Within r2SCAN, an O atom (bonded to 1 In, 1 Ga and 2 Zn; 2.95 Å from the defect) at interstitial H (charge -1; as H on metal; nearest metals Ga at 1.7 Å, Zn at 1.8 Å, Ga at 3.1 Å, In at 3.4 Å and In at 3.5 Å) in a-InGaZnO4 at a low density of 4.75 g/cm³ (remark: not checked against measurements; a learned potential made the glass; usually not the lowest form at this charge; without the cell's charged background, about 0.2 eV higher per unit of positive charge; with the core hole its sign may differ) is found to have an initial-state contribution to the O 1s binding energy shift from the average over O atoms in the defect-free film of -0.52 eV and an O 1s binding energy shift in the initial-state approximation, relative to the same atom without the defect of -0.37 eV.